Simulation summary

crystal	space group	case	theory	spread of the adsorption energy of S over BEEF-vdW's ensemble [eV]
β-NiS(10-10) surface	-	slab: large	the study of adsorption in BEEF-vdW (on RPBE's structures)	0.26
AgPd20IrGe8Te6(001) surface	Cm	slab: large	the study of adsorption in BEEF-vdW (on RPBE's structures)	0.14